DFT results

r2SCAN ΔSCF on r2SCAN+rVV10 geometries gives a surface Ru atom (bonded to 9 Ru, and to 2 C of the adsorbate; level with the adsorbate-free surface's top heavy atom; one of 2 alike) beside intact adsorbed Ru(EtCp)2 on clean Ru(0001) surface (surface coverage 0.99 nm⁻²) (remark: its lab check passed, but had no case like this; at best metastable, as a reacted form is lower) a core-level Ru 3d5/2 binding energy (from the Fermi level, calibrated to one measured line) of 279.70 eV, a core-level Ru 3d5/2 binding-energy shift (relative to the substrate's own line) of -0.29 eV, an initial-state part of the Ru 3d5/2 shift (relative to the substrate's own line) of -0.25 eV and a final-state (screening) part of the Ru 3d5/2 shift (relative to the substrate's own line) of -0.04 eV.